DFT results

According to DFT-r2SCAN, RbInO2 in R-3m has an ionisation energy of a hydrogen-like donor of 49.00 meV, an effective donor Bohr radius a_D of 14.0 Å and a static dielectric constant for point-charge screening of 10.5.
According to DFT-r2SCAN, LiMg6Zn2ScO10 in C2/m has an ionisation energy of a hydrogen-like donor of 31.64 meV, an effective donor Bohr radius a_D of 15.5 Å and a static dielectric constant for point-charge screening of 14.5.
According to DFT-r2SCAN, stillwellite-type BaBAsO5 has an ionisation energy of a hydrogen-like donor of 157.19 meV, an effective donor Bohr radius a_D of 5.8 Å and a static dielectric constant for point-charge screening of 8.6.
According to DFT-r2SCAN, Na2HfO3 (sodium hafnate) in C2/c has an ionisation energy of a hydrogen-like donor of 64.64 meV, an effective donor Bohr radius a_D of 9.3 Å and a static dielectric constant for point-charge screening of 12.0.
At the DFT-r2SCAN level, GaAlO3 in R3c shows an ionisation energy of a hydrogen-like donor of 43.57 meV, an effective donor Bohr radius a_D of 13.7 Å and a static dielectric constant for point-charge screening of 11.9.
According to DFT-r2SCAN, Rb2ScInO4 in C2/m has an ionisation energy of a hydrogen-like donor of 38.30 meV, an effective donor Bohr radius a_D of 13.3 Å and a static dielectric constant for point-charge screening of 14.1.
At the DFT-r2SCAN level, BaCdZnO3 in Imm2 shows an ionisation energy of a hydrogen-like donor of 5.33 meV, an effective donor Bohr radius a_D of 43.5 Å and a static dielectric constant for point-charge screening of 31.5.
According to DFT-r2SCAN, ScGaO2(OH)2 in Pm has an ionisation energy of a hydrogen-like donor of 72.42 meV, an effective donor Bohr radius a_D of 7.6 Å and a static dielectric constant for point-charge screening of 13.0.
According to DFT-PBEsol, Mg2Zn5Ge4TeO18 in P3 has an ionisation energy of a hydrogen-like donor of 21.66 meV, an effective donor Bohr radius a_D of 23.5 Å and a static dielectric constant for point-charge screening of 14.1.
At the DFT-r2SCAN level, LiSn2N3 in Cmc21 shows an ionisation energy of a hydrogen-like donor of 25.06 meV, an effective donor Bohr radius a_D of 26.4 Å and a static dielectric constant for point-charge screening of 10.9.
According to DFT-r2SCAN, Ba2InO3Cl in P4/nmm has an ionisation energy of a hydrogen-like donor of 24.73 meV, an effective donor Bohr radius a_D of 15.6 Å and a static dielectric constant for point-charge screening of 18.7.
According to DFT-r2SCAN, Li16Ga15AlO32 in R-3m has an ionisation energy of a hydrogen-like donor of 36.56 meV, an effective donor Bohr radius a_D of 13.0 Å and a static dielectric constant for point-charge screening of 14.9.
According to DFT-PBEsol, NaLuO2 in C2/m has an ionisation energy of a hydrogen-like donor of 26.04 meV, an effective donor Bohr radius a_D of 16.7 Å and a static dielectric constant for point-charge screening of 16.4.
At the DFT-r2SCAN level, CdSb2O6 in P-31m shows an ionisation energy of a hydrogen-like donor of 44.82 meV, an effective donor Bohr radius a_D of 16.0 Å and a static dielectric constant for point-charge screening of 10.1.
According to DFT-r2SCAN, BaLuInO4 in Pnma has an ionisation energy of a hydrogen-like donor of 33.77 meV, an effective donor Bohr radius a_D of 13.3 Å and a static dielectric constant for point-charge screening of 15.8.
At the DFT-r2SCAN level, RbLuO2 in R-3m shows an ionisation energy of a hydrogen-like donor of 66.16 meV, an effective donor Bohr radius a_D of 7.8 Å and a static dielectric constant for point-charge screening of 14.0.
According to DFT-r2SCAN, ilmenite-type cadmium metagermanate has an ionisation energy of a hydrogen-like donor of 23.89 meV, an effective donor Bohr radius a_D of 24.1 Å and a static dielectric constant for point-charge screening of 12.5.
According to DFT-r2SCAN, Na4Y3InO8 in C2 has an ionisation energy of a hydrogen-like donor of 45.12 meV, an effective donor Bohr radius a_D of 11.2 Å and a static dielectric constant for point-charge screening of 14.1.
According to DFT-r2SCAN, α-zinc borate phosphate has an ionisation energy of a hydrogen-like donor of 99.18 meV, an effective donor Bohr radius a_D of 7.9 Å and a static dielectric constant for point-charge screening of 9.6.
At the DFT-r2SCAN level, LuSbO4 in P2/c shows an ionisation energy of a hydrogen-like donor of 37.92 meV, an effective donor Bohr radius a_D of 13.5 Å and a static dielectric constant for point-charge screening of 14.0.
At the DFT-r2SCAN level, Ga3AlO6 in R3 shows an ionisation energy of a hydrogen-like donor of 30.21 meV, an effective donor Bohr radius a_D of 18.3 Å and a static dielectric constant for point-charge screening of 12.9.
At the DFT-r2SCAN level, beta-gallium oxyhydroxide in Pmn21 shows an ionisation energy of a hydrogen-like donor of 36.34 meV, an effective donor Bohr radius a_D of 16.2 Å and a static dielectric constant for point-charge screening of 12.1.
At the DFT-r2SCAN level, Ca4CdO5 in I4/m shows an ionisation energy of a hydrogen-like donor of 36.65 meV, an effective donor Bohr radius a_D of 13.2 Å and a static dielectric constant for point-charge screening of 14.6.
According to DFT-r2SCAN, SrGeO3 in Pm-3m has an ionisation energy of a hydrogen-like donor of 7.14 meV, an effective donor Bohr radius a_D of 49.8 Å and a static dielectric constant for point-charge screening of 20.4.
According to DFT-r2SCAN, YGaGeO5 in Pbam has an ionisation energy of a hydrogen-like donor of 40.14 meV, an effective donor Bohr radius a_D of 13.7 Å and a static dielectric constant for point-charge screening of 12.9.
According to DFT-r2SCAN, ilmenite-type magnesium metagermanate has an ionisation energy of a hydrogen-like donor of 60.97 meV, an effective donor Bohr radius a_D of 11.5 Å and a static dielectric constant for point-charge screening of 10.2.
According to DFT-r2SCAN, CaZrV2O8 in I-4m2 has an ionisation energy of a hydrogen-like donor of 90.98 meV, an effective donor Bohr radius a_D of 5.4 Å and a static dielectric constant for point-charge screening of 15.1.
At the DFT (LDA) level, Ba3Cd2Zn4O9 in C2/m shows an ionisation energy of a hydrogen-like donor of 4.07 meV, an effective donor Bohr radius a_D of 50.2 Å and a static dielectric constant for point-charge screening of 36.2.
According to r²SCAN+rVV10, Hg3PCl3 in P-3m1 has an ionisation energy of a hydrogen-like donor of 18.79 meV, an effective donor Bohr radius a_D of 22.5 Å and a static dielectric constant for point-charge screening of 17.7.
According to DFT-r2SCAN, Ca2RuH6 in Fm-3m has an ionisation energy of a hydrogen-like donor of 114.49 meV, an effective donor Bohr radius a_D of 6.1 Å and a static dielectric constant for point-charge screening of 10.9.
At the r²SCAN+rVV10 level, Ba2ScIn3O8 in P21/c shows an ionisation energy of a hydrogen-like donor of 25.17 meV, an effective donor Bohr radius a_D of 18.5 Å and a static dielectric constant for point-charge screening of 15.3.
According to r²SCAN+rVV10, BiBO3 (bismuth orthoborate) in Cc has an ionisation energy of a hydrogen-like donor of 49.81 meV, an effective donor Bohr radius a_D of 7.2 Å and a static dielectric constant for point-charge screening of 20.7.